First-principles data

[PBEsol] FeIrGa [P-62m], neutral O interstitial, 27-atom cell: D(E) averaged from about 0.4 eV below to about 0.4 eV above E_F = 0.677 states/eV per atom, spin polarization ratio near the Fermi energy = -25.90 %, net magnetic moment of the simulation cell (spin only) = 26.25 μB, maximum local spin moment = 2.778 μB
[PBEsol] ordered CaHf0.5Zr0.5Sb2 [P2/m, #10], Bi atom occupying a Sb lattice site (Bi_Sb) (next to 3 Ca, 1 Hf and 2 Zr), 1-in-16 replacement: D(E) averaged from about 0.4 eV below to about 0.4 eV above E_F = 0.280 states/eV per atom
[rVV10] 1T-titanium(IV) sulfide, Ni atom occupying a Ti lattice site (Ni_Ti), 1-in-9 replacement: D(E) averaged from about 0.4 eV below to about 0.4 eV above E_F = 0.314 states/eV per atom
[HSE06] Hf4InSn [P4/mcc, #124]: D(E) averaged from about 0.4 eV below to about 0.4 eV above E_F = 0.536 states/eV per atom
[PBEsol] Y3AsTe2 [P-3m1, #164], Sc atom occupying an Y lattice site (Sc_Y) (next to 3 As and 3 Te), 1-in-12 replacement: D(E) averaged from about 0.4 eV below to about 0.4 eV above E_F = 0.490 states/eV per atom
[PBEsol] Nb2Pd9Zn [P4/mmm], neutral O interstitial, 24-atom cell (remark: doubtful: the average over energy may be far from the value at the Fermi level itself, and can even change the other way): D(E) averaged from about 0.4 eV below to about 0.4 eV above E_F = 0.419 states/eV per atom
[optPBE-vdW] La2YRh4Sb3 [P-4m2, #115], neutral interstitial Rh (Rh_i), 30-atom simulation cell: D(E) averaged from about 0.4 eV below to about 0.4 eV above E_F = 0.680 states/eV per atom
[HSE06] ZrNbTi6Si8 [P2/m, #10], neutral Ti vacancy (V_Ti) (site 1 of 4), 32-atom simulation cell: D(E) averaged from about 0.4 eV below to about 0.4 eV above E_F = 0.449 states/eV per atom
[HSEsol] NbSn4S8Se2 [P-3m1]: D(E) averaged from about 0.4 eV below to about 0.4 eV above E_F = 0.136 states/eV per atom
[r²SCAN+SOC] In4SbSe3 [I4/mmm], neutral Se vacancy (site 1 of 2), 32-atom cell: D(E) averaged from about 0.4 eV below to about 0.4 eV above E_F = 0.289 states/eV per atom
[HSE12s] Sc3TlB [Pm-3m], neutral Tl-on-Sc antisite, 35-atom cell: D(E) averaged from about 0.4 eV below to about 0.4 eV above E_F = 0.516 states/eV per atom
[HSE06] Y3RhPd2In2Sn [Cm], neutral Sn-on-In antisite, 27-atom cell: D(E) averaged from about 0.4 eV below to about 0.4 eV above E_F = 0.491 states/eV per atom
[r²SCAN+D3(BJ)] ZrTaSn2Se8 [P2/m], neutral Zr interstitial, 36-atom cell: D(E) averaged from about 0.4 eV below to about 0.4 eV above E_F = 0.309 states/eV per atom
[OFR2] MgPt2Si2 [C2/m], neutral C interstitial, 30-atom cell: D(E) averaged from about 0.4 eV below to about 0.4 eV above E_F = 0.268 states/eV per atom
[r²SCAN+rVV10] Y2OsNiGe4 [Pm, #6]: D(E) averaged from about 0.4 eV below to about 0.4 eV above E_F = 0.466 states/eV per atom
[r²SCAN] L12 PdCu3, Sb atom occupying a Pd lattice site (Sb_Pd), 1-in-8 replacement: D(E) averaged from about 0.4 eV below to about 0.4 eV above E_F = 0.283 states/eV per atom
[r²SCAN] WIr7 [Fm-3m, #225], neutral Ir vacancy (V_Ir) (next to 10 Ir and 2 W), 32-atom simulation cell: D(E) averaged from about 0.4 eV below to about 0.4 eV above E_F = 0.738 states/eV per atom
[LDA] Co5NiCu4 [P3m1, #156]: D(E) averaged from about 0.4 eV below to about 0.4 eV above E_F = 1.009 states/eV per atom, spin polarization ratio near the Fermi energy = -53.76 %, maximum local spin moment = 1.590 μB
[HISS] rhombohedral Bi [R-3m], Cd substituting for Bi, 1 in 32: D(E) averaged from about 0.4 eV below to about 0.4 eV above E_F = 0.183 states/eV per atom
[r²SCAN] YCu3Al2 [P6/mmm, #191], neutral Al-on-Cu antisite (Al_Cu), 54-atom simulation cell: D(E) averaged from about 0.4 eV below to about 0.4 eV above E_F = 0.390 states/eV per atom
[HSE06] manganese aluminum (MnAl) [Pm-3m, #221], As atom occupying an Al lattice site (As_Al), 1-in-16 replacement: D(E) averaged from about 0.4 eV below to about 0.4 eV above E_F = 0.354 states/eV per atom, spin polarization ratio near the Fermi energy = -47.34 %, maximum local spin moment = 3.796 μB
[WC] CoNi7Si2Ge2 [Pm, #6], Al atom occupying a Si lattice site (Al_Si) (next to 10 Ni), 1-in-4 replacement: D(E) averaged from about 0.4 eV below to about 0.4 eV above E_F = 0.489 states/eV per atom
[PBEsol] Ba3LaSn2O9 [P-3m1, #164], Ga atom occupying a Sn lattice site (Ga_Sn), 1-in-4 replacement: D(E) averaged from about 0.4 eV below to about 0.4 eV above E_F = 0.699 states/eV per atom
[PBEsol] Sr3Ta2TiO9 [P-3m1, #164], neutral Sr vacancy (V_Sr) (site 2 of 2), 30-atom simulation cell: D(E) averaged from about 0.4 eV below to about 0.4 eV above E_F = 0.199 states/eV per atom
[r²SCAN+D3(BJ)] ordered MoVS1.5Se2.5 [Pm, #6], Ta atom occupying a vanadium lattice site (Ta_V) (site 2 of 2), 1-in-4 replacement: D(E) averaged from about 0.4 eV below to about 0.4 eV above E_F = 0.493 states/eV per atom
[r²SCAN+rVV10] Fe5Pd [P2/m, #10]: D(E) averaged from about 0.4 eV below to about 0.4 eV above E_F = 0.603 states/eV per atom, spin polarization ratio near the Fermi energy = -59.00 %, maximum local spin moment = 3.134 μB
[r²SCAN] Au7CuIn2Sb2 [C2/m, #12], neutral interstitial Cu (Cu_i), 24-atom simulation cell (remark: doubtful: the cells may differ in a second way, such as a distortion that only some of them made, so their differences needn't come from the stated change): D(E) averaged from about 0.4 eV below to about 0.4 eV above E_F = 0.375 states/eV per atom
[vdW-DF] NbMo3Al2C2 [P3m1, #156], Sn atom occupying an Al lattice site (Sn_Al) (next to 6 Al, 3 Mo and 3 Nb), 1-in-8 replacement: D(E) averaged from about 0.4 eV below to about 0.4 eV above E_F = 0.583 states/eV per atom
[N12] Y5Ge3 [Fmmm, #69], neutral C interstitial (C_i), 32-atom simulation cell: D(E) averaged from about 0.4 eV below to about 0.4 eV above E_F = 0.824 states/eV per atom
[r²SCAN] Ba2ScPd4Sn3 [P-4m2, #115]: D(E) averaged from about 0.4 eV below to about 0.4 eV above E_F = 0.612 states/eV per atom
[HSE12s] ordered Sr0.5Ca0.5Bi3 [P4/mmm, #123] (remark: doubtful): D(E) averaged from about 0.4 eV below to about 0.4 eV above E_F = 0.483 states/eV per atom
[r²SCAN+SOC] CaHf3N4 [P63/mmc]: D(E) averaged from about 0.4 eV below to about 0.4 eV above E_F = 0.229 states/eV per atom